Calculated properties

Calculations on a Zn atom (bonded to 4 O; 3.28 Å from the defect) at an O vacancy holding one H (charge +1; as H on metal; the missing O was bonded to 1 Ga and 2 Zn; nearest metals Ga at 1.7 Å, Zn at 1.9 Å, Zn at 3.3 Å, Zn at 3.3 Å and Ga at 3.3 Å) in amorphous Ga-Zn-O with Ga:Zn = 1:2 with DFT (r2SCAN) (remark: not checked against measurements; a learned potential made the glass; without the cell's charged background, about 0.2 eV higher per unit of positive charge; with the core hole its sign may differ) yield an initial-state ΔBE(Zn 1s) vs. the Zn mean in the defect-free film of 0.23 eV and an initial-state Zn 1s core-level binding energy shift relative to the same atom in the defect-free structure of 0.52 eV.
With transition-state theory on HSE06-D3(BJ)//r2SCAN+rVV10, we obtain for the etch step (*Si)(*SiH)2Si• + PF5(g) → (*Si)(*SiH)2SiF + PF4(g) (the dangling bond taking F from PF5) on H-terminated Si(110) (one H per surface Si atom) (1.25 nm² cell) (remark: this method missed its lab check on barriers; semilocal DFT tends to lower or remove radicals' barriers) a log10 of the forward rate per vacant site (s⁻¹) from the gas at a reactant partial pressure of 1 Torr and 25 °C of -7.1, a log10 of the forward rate per vacant site (s⁻¹) from the gas at a reactant partial pressure of 1 Torr and 250 °C of -3.5, a log10 of the forward rate per vacant site (s⁻¹) from the gas at a reactant partial pressure of 1 Torr and 600 °C of -1.4, a log10 of the elementary-step rate constant in s⁻¹ from the adsorbed state at T = 25 °C of 2.1 and a log10 of the elementary-step rate constant in s⁻¹ from the adsorbed state at T = 250 °C of 6.3.
Calculations on C on O's site next to P on Si's site in alpha-quartz SiO2 (P3221) (net spin 1 μB at charge +2 and 2 μB at charge +1, in a metastable form at charge +1) with HISS (remark: one charge is never the lowest (negative U); it has rearranged away from the named sites; a lower electronic state was found; the pair isn't bound at some charges; one vibration describes it poorly; such values missed their lab check) yield a dimensionless Huang–Rhys coupling constant S for the defect relaxing in charge state +2 from its charge +1 geometry of 79, an effective vibrational quantum ħΩ at charge +2 along the generalized coordinate Q between charge states +2 and +1 of 24 meV, a dimensionless Huang–Rhys coupling constant S for the defect relaxing in charge state +1 from its charge +2 geometry of 190, an effective vibrational quantum ħΩ at charge +1 along the generalized coordinate Q between charge states +2 and +1 of 16 meV and an emission FWHM at 0 K for hole capture in charge state +1 of 0.52 eV.
Calculations on an adlayer of cod molecules on the (100) surface of iridium (1.19 nm² cell, cod: 1,5-cyclooctadiene) with rev-vdW-DF2 (remark: not checked against measurements; a forced packing, past saturation) yield a ΔE_ads per adsorbate (mean, 4.2 nm^-2, negative = exothermic) of -0.79 eV.
With rev-vdW-DF2 with spin-orbit coupling, we obtain for BP on WSSe (S-W-Se from the bottom) in AbA Ba stacking (sites lettered from the bottom, anions in capitals, strained to a common lattice) (remark: not checked against measurements) a valence-band maximum (VBM) at K vs. vacuum above the slab of -5.001 eV, a fraction of the VBM probability density in layer 1 from the bottom of 100 %, a fraction of the VBM probability density in layer 2 from the bottom of 0.00 %, a K-valley conduction band edge E_c relative to the vacuum level on the upper side of -4.388 eV, a CBM weight on layer 1 from the bottom of 7 % and a CBM weight on layer 2 from the bottom of 93 %.
With harmonic transition-state theory on r2SCAN+rVV10//rev-vdW-DF2, we obtain for the elementary step RhCl(CO)2* → RhCl(CO)* + CO* on Rh(211) at an H precoverage of 11.2 nm⁻² (1.07 nm² cell) (remark: the same calculation in rev-vdW-DF2 missed its lab check on clean surfaces' barriers; the barrier may be too high, as the path starts above the reactants' lowest state; the slab's lower magnetic state isn't used; may be too fast, as any rise to the separated fragments isn't counted) a log10 k_f(200 °C) in s⁻¹ of 10.2, a log10 k_f(300 °C) in s⁻¹ of 10.7 and a log10 k_f(400 °C) in s⁻¹ of 11.0.
Calculations on an O atom (bonded to 3 In and 1 Zn; 2.61 Å from the defect) at an O vacancy holding one H (charge -1; as H on metal; the missing O was bonded to 2 In and 1 Ga; nearest metals In at 1.9 Å, In at 2.1 Å, Ga at 2.4 Å, Ga at 3.3 Å and Ga at 3.4 Å) in amorphous indium gallium zinc oxide with an atomic ratio of In:Ga:Zn = 3:2:1 with DFT (r2SCAN) (remark: not checked against measurements; a learned potential made the glass; it may ionize in a larger cell; metals trap two of the electrons, and in HSE06 such forms are almost never as stable as charge +1; without the cell's charged background, about 0.2 eV higher per unit of positive charge; with the core hole its sign may differ) yield an initial-state ΔBE(O 1s) vs. the O mean in the defect-free film of -0.30 eV and an initial-state O 1s core-level binding energy shift relative to the same atom in the defect-free structure of -0.04 eV.
Calculations on a substitutional manganese impurity at the gallium site adjacent to a nitrogen vacancy (MnGa–VN) in wurtzite GaN (P63mc) (charge -1, spin 2, about C1 symmetry, nucleus: Ga with 3 N at 1.95 to 1.98 Å, 2.83 Å from the atom with the most spin) with hybrid DFT (HSE06) (remark: may be spin-contaminated; the isotropic part lacks core polarization) yield an A_iso(⁶⁹Ga) of -69.1 MHz and a ⁶⁹Ga anisotropic hyperfine parameter b (A∥ = a + 2b) of -3.17 MHz.
With hybrid DFT (HSE06), we obtain for a substitutional gallium impurity at the zirconium site adjacent to an oxygen vacancy (GaZr–VO) in m-ZrO2 (charge -2, spin 1/2, on the O site with 3 Zr at a mean 2.09 Å, about C1 symmetry, nucleus: O with 4 Zr at 2.14 to 2.28 Å, 2.21 Å from the atom with the most spin) an a_iso(¹⁷O) of -0.10 MHz, a uniaxial hyperfine constant b of the oxygen-17 nucleus (A∥ = a + 2b) of -5.94 MHz, a quadrupolar coupling constant χ of oxygen-17 of -0.30 MHz, an EFG asymmetry parameter η of 0.76, an atomic spin population (Voronoi partitioning) of 0.066 electrons and a p-orbital spin population in the atom's PAW sphere of 0.016 electrons.
Calculations on a C atom (bonded to H and 2 C; one of 6 alike) of intact adsorbed Mg(EtCp)2 on (0001)-oriented α-Al2O3 with its surface hydroxylated to 15.3 bridging OH per nm² (coverage 0.73 per nm²) with r2SCAN on r2SCAN+rVV10 geometries (remark: partly dissociated, with a bond stretched by over 18%) yield a ground-state partial charge on C from Bader analysis of -0.10 e, a C Bader charge (core-hole state, incl. hole charge) of -1.25 e, a change in adsorbate Bader electron population from the ground state to the core-hole state (overestimates electron transfer) of 0.12 and a peak-to-peak variation of the initial-state carbon 1s shift among like atoms of 0.60 eV.
Calculations on a single interstitial La atom in a-MgSiO3 (charge +3, mean over cells) with DFT (r2SCAN) (remark: a learned potential made the glass) yield a Bader charge of La in the initial-state minimum before the hop of 2.25 e, a net spin moment at the start of migration of 0.0 μ_B, a nearest-neighbour distance of La in the initial state of migration of 2.34 Å and a strain energy of the glass in the initial state of migration of 4.04 eV.
Calculations on CH3CH(CH3)OH* → CH3CH(CH3)O* + H* on acac-precovered Mo(110) (2.3 acac/nm²) (1.75 nm² cell, acac: acetylacetonate) with harmonic transition-state theory on r2SCAN+rVV10//rev-vdW-DF2 (remark: the same calculation in rev-vdW-DF2 missed its lab check on clean surfaces' barriers; the layer has a lower arrangement that the search missed; may be too fast, as any rise to the separated fragments isn't counted) yield a log10 k_f(200 °C) in s⁻¹ of 11.9, a log10 k_f(300 °C) in s⁻¹ of 12.1 and a log10 k_f(400 °C) in s⁻¹ of 12.3.
With ωB97M-V//ωB97X-D3(BJ), we obtain for gaseous IrH(CH3O)Cl3 (remark: the singlet is spin-contaminated, so the true gap may be twice this; strong spin-orbit coupling is left out) an E(singlet) − E(triplet) of 18.3 kJ mol⁻¹.
With HSE06 ΔSCF on r2SCAN+rVV10 geometries, we obtain for a surface Hf atom (bonded to 5 O, and to F of the adsorbate; 0.8 Å below the adsorbate-free surface's top heavy atom) beside intact adsorbed XeF2 on pristine (001) facet of m-HfO2 (coverage 0.95 per nm²) (remark: its lab check passed, but had no case like this; the surface is metastable, as it has a lower form; at best metastable, as a reacted form is lower; less sure for a transition metal in a compound) a XPS chemical shift of Hf 4f7/2 from the substrate component of 0.18 eV.
Calculations on an O atom (bonded to 3 Ga and 1 Zn; 3.63 Å from the defect) at interstitial H (charge +1; as a hydroxyl; nearest metals Zn at 2.3 Å, In at 2.6 Å, Ga at 2.8 Å, Zn at 2.9 Å and Ga at 2.9 Å) in amorphous indium gallium zinc oxide with an atomic ratio of In:Ga:Zn = 1:3:2 with HSE06 on r2SCAN geometries (remark: such values missed their lab check; a learned potential made the glass; includes a lasting rearrangement of the glass) yield a ¹⁷O NMR quadrupolar coupling parameter C_Q of -3.86 MHz.
With DFT (r2SCAN), we obtain for Sn migration by the vacancy mechanism in HfC (Fm-3m) (on C's site, paired with a vacancy of C) (remark: not checked against measurements) a solute–vacancy binding energy (positive = attractive) of 0.18 eV.
With DD-r2SCAN, we obtain for a substitutional carbon impurity at the oxygen site adjacent to a substitutional carbon impurity at the oxygen site (CO–CO) in ZrHfO4 (Pc) (an ordered alloy, in its lowest form at each charge) (remark: not checked against measurements) a charge-state +2 relaxation volume, Fermi level pinned to the valence band edge of 7.5 Å3, a relaxation volume in charge state +2 with the Fermi level at the conduction band minimum of 11.8 Å3, a strain derivative of the defect formation energy, dE_f/dε, for biaxial tension in the (001) plane, q = +2, E_F at the VBM of -101 meV/% and a slope of defect formation energy vs. tensile strain, uniaxial stress along [100], charge +2, Fermi level at the valence band edge of 0 meV/%.
With r2SCAN with half a core hole, we obtain for an O atom (neighbours In at 2.11 Å (which has 6 O), In at 2.12 Å (6 O), In at 2.14 Å (6 O), In at 2.34 Å (6 O)) in amorphous In-Ga-O with In:Ga = 3:1 (defect-free, quenched sample 3, 1 eV broadening, energy scale calibrated to ZnO's measured peak) (remark: such values missed their lab check; a learned potential made the glass) a leading-edge position of the O K-edge XAS at σ_abs = 0.25 Mb of 531.60 eV, a centroid energy of the O K-edge absorption spectrum between 528 and 548 eV of 538.60 eV, a X-ray absorption peak energy E_p (O K edge, 1st of 3 peaks) of 533.4 eV, an E_peak (O K-edge XAS, 2nd of 3 peaks) of 537.0 eV and an energy of the 3rd of 3 absorption maxima at the oxygen K edge of 540.0 eV.
With RPBE, we obtain for a single W adatom on two layers of pseudomorphic Pd on Ru(0001) (remark: not checked against measurements; the added element's arrangement is assumed) a minimum activation energy for surface diffusion by hopping of 0.177 eV and a surface exchange barrier of 0.521 eV.
With ωB97M-V/SMD//B3LYP-D4, we obtain for the third transition state in the aqueous cleavage of the Si-N bond of Si(NH2)2F-N(SiH3)2 (a cluster model of silicon nitride) by water (helped by NH3) (3 further explicit waters, etchant at 1 mol/L, associative path; at this point: H transfer) a bond order (Wiberg) of the Si–N linkage to the departing fragment of 0.69, an IAO-derived charge of the silicon center of 1.80 e and a q_IAO(leaving N) of -1.32 e.
With RPBE at r2SCAN's lattice, we obtain for a substitutional sulfur impurity at the carbon site adjacent to the fluorine interstitial (S_C–F_i) in 4H-SiC (P63mc) (4H polytype, charge 0, Cs symmetry, atom: the defect's F, with 3 Si, 1 S and 4 C as neighbours) an Einstein wavenumber ν̃_E in the stiffest direction with the remaining atoms held fixed of 456 cm-1.
Calculations on Al(CH3)2Cl* dissociation to Al(CH3)2* + Cl* on the (110) face of Al-terminated Al3Ti carrying 8.6 CH3 per nm² (1.4 nm² cell) with rev-vdW-DF2 (remark: this method missed its lab check on clean surfaces' barriers; the layer has a lower arrangement that the search missed; the saddle has no imaginary mode on a rigid slab; the surface itself rearranges; the layer rearranges into a lower form than its reference; the layer is metastable; a reactant or product has no intact minimum) yield an apparent activation barrier, referenced to the gas-phase reactant of 2.34 eV.
Calculations on an O atom (of a hydroxyl; neighbours Ga at 1.84 Å (which has 4 O), Zn at 2.02 Å (5 O); H at 0.983 Å; 0.98 Å from the defect) at interstitial H (charge +1; as a hydroxyl; nearest metals Ga at 2.4 Å, Zn at 2.5 Å, In at 2.9 Å, Zn at 3.0 Å and Ga at 3.3 Å) in amorphous InGaZnO4 (cooled at 3 K/ps) with HSE06 ΔSCF on r2SCAN geometries (remark: a learned potential made the glass; without the cell's charged background, about 0.2 eV higher per unit of positive charge) yield an E_B(O 1s) − ⟨E_B(O 1s, defect-free film)⟩ of 1.83 eV.
Calculations on substitutional Co on the Zr site at a prismatic ⟨a⟩ edge dislocation in hexagonal Zr (P63/mmc) (Burgers vector 1/3⟨11-20⟩, line along [0001], glide plane (1-100), one defect per 10.2 Å of line) with DFT (PBEsol) (remark: the same calculation in r2SCAN missed its lab check in other metals) yield a binding energy to the dislocation (positive = attractive) of 1.42 eV.